* HfPtAl in P-62c: r2SCAN meta-GGA density of states within about 0.4 eV of the Fermi energy 0.363 states/eV per atom
* CuNi5Sb2 in I4/mmm: DFT-LDA (remark: doubtful: it includes the strain energy of another functional's geometry) ΔEf -0.01 eV per atom
* BaYAg2 in P4/mmm: DFT (PBEsol) (remark: without LO-TO splitting) highest Γ-point phonon frequency 135 cm⁻¹
* 1T-platinum(IV) selenide in P-3m1, scandium replacing platinum, site fraction 1/9: rVV10 cell parameter a 3.808 angstrom, lattice constant c 5.397 angstrom, mean dopant-site bond length (CN = 6) 2.684 angstrom, change in cell volume per atom 3.541 %
* TaCuGe2 in P4/nmm: BLYP density of states within about 0.4 eV of the Fermi energy 0.267 states/eV per atom
* NiBi3 in Pnma, (010) surface, 4.1 Å film: DFT (PBEsol) density of states within about 0.2 eV of the Fermi energy 0.409 states/eV per atom
* α-molybdenum diboride, chlorine replacing boron, site fraction 1/16: TPSS (remark: doubtful: it includes the strain energy of another functional's geometry) energy of substitution 5.29 eV
* Sn3Ge4S3Te4 in Cm, neutral sulfur on the tellurium site (site 3 of 4), 42-atom host supercell: r2SCAN meta-GGA average outward breathing displacement of the defect's nearest neighbours -0.095 angstrom, maximum host-atom displacement Δr_max 0.239 angstrom
* Ge5Si9C2 in Pm, neutral silicon on the germanium site (next to 2 Ge and 2 Si), 32-atom host supercell: DFT (PBEsol) calculated E_gap (HOMO-LUMO) 0.000 eV
* HfZrBi in Pnma, (100) face, slab thickness = 11.2 Å: HISS+SOC work function φ 3.14 eV
* Co2FeAl in Fm-3m, gallium replacing aluminum, site fraction 1/8: r2SCAN meta-GGA density of states within about 0.4 eV of the Fermi energy 0.395 states/eV per atom, spin polarization near EF -7.04 %, total spin moment per cell 40.42 μB, maximum site-projected spin moment 2.953 μB
* PdAuIn4 in P4/mmm, (101) face, slab thickness = 7.4 Å: HSE06 hybrid DFT (remark: doubtful: it includes the strain energy of another functional's geometry) surface energy 0.71 J m-2
* distrontium stannate (Sr2SnO4) in Cmce, rhodium replacing tin, site fraction 1/4: optPBE-vdW (remark: doubtful: it includes the strain energy of another functional's geometry) energy of substitution 3.01 eV
* Pb8S3SeTe4 in R-3m, neutral tellurium monovacancy (site 2 of 2), vs. pure elements, 32 atoms/cell: SCAN (remark: doubtful: it includes the strain energy of another functional's geometry) E_form 2.37 eV
* MgLaCuGa2 in I-4m2, lead replacing magnesium, site fraction 1/5: DFT (PBEsol) energy of substitution 0.07 eV
* LiIrBi2O6 in R3: vdW-DF-cx density of states within about 0.4 eV of the Fermi energy 0.466 states/eV per atom
* YGa3Al2 in P-3m1, (11-20) face, slab thickness = 11.3 Å: v2-sregTM calculated band gap 0.00 eV
* Cu5Zn2Al, (100)-oriented slab, ~7 Å thick ({110} of the parent tetragonal lattice), outermost Al replaced by Ga: r2SCAN meta-GGA work function φ 4.41 eV
* Bi2SSeI2 in Pm, two-dimensional crystal, 1L: rVV10 calculated band gap 1.58 eV
* layered perovskite Sr2RuO4 in I4/mmm, (001) surface, 12.7 Å film: r2SCAN meta-GGA nearest-neighbor distance averaged over all atoms 2.146 angstrom, film thickness measured between the outermost atomic centers 10.53 angstrom, smallest interatomic separation 1.926 angstrom
* RhNi3Si2 in Pmc21: PET-OMat-S (machine-learned potential) ΔEf -0.62 eV per atom
* TaCoGe in Pnma: DFT (PBEsol) atomic volume 13.6 Å³ per atom
* Mg2Ag3PdZn2 in Fmmm: SG4 atomic volume 15.8 Å³ per atom
* BaPtGe in P213, potassium replacing barium, K doping level: 25%: WC density of states within about 0.4 eV of the Fermi energy 0.419 states/eV per atom
* NbRuP in Pnma, (001) surface, 10.7 Å film: HSEsol work function φ 3.98 eV
* Sr2MgS3 in P-3m1, (10-10) face, slab thickness = 10.5 Å: HSE06 hybrid DFT calculated smallest direct gap 2.423 eV
* Nb3TiC2Ge2 in P3m1, (11-20) surface, 7.9 Å film: SevenNet-l3i5 (machine-learned potential) surface energy 1.99 J m-2
* Ga2TeS in P63mc, sheet, 1 layer: GW (G₀W₀@r2SCAN) calculated smallest direct gap 2.581 eV
* BaCdOPo in P63mc, (11-20) face, slab thickness = 4.5 Å: DFT (PBEsol) electron affinity χ 2.50 eV
* NaLiBe2P2 in P-3m1, (11-20) face, slab thickness = 9.1 Å: r2SCAN meta-GGA surface energy 0.78 J m-2
* In2Ga3P4Sb in Cm, silicon replacing phosphorus (site 4 of 4), site fraction 1/12: r2SCAN meta-GGA calculated max. energy gap near EF 0.343 eV, calculated E_gap (HOMO-LUMO) 0.000 eV
* Hf2Ti2N3 in C2/m, (001) face, slab thickness = 15.2 Å: r2SCAN meta-GGA density of states within about 0.2 eV of the Fermi energy 0.507 states/eV per atom